{"compound": "BiRhS2", "space_group": "R-3m, no. 166", "system": "neutral Rh-on-Bi antisite defect, 28-atom supercell, referenced to the pure elements", "method": "DFT (r2SCAN)", "defect formation energy [eV]": -0.1}
{"compound": "Ni2Ge", "space_group": "P-62m", "system": "neutral Ni vacancy (12-fold site), 27-atom cell, Ge-rich", "method": "PET-MAD-S 1.6 (machine-learned potential)", "defect formation energy [eV]": 0.2}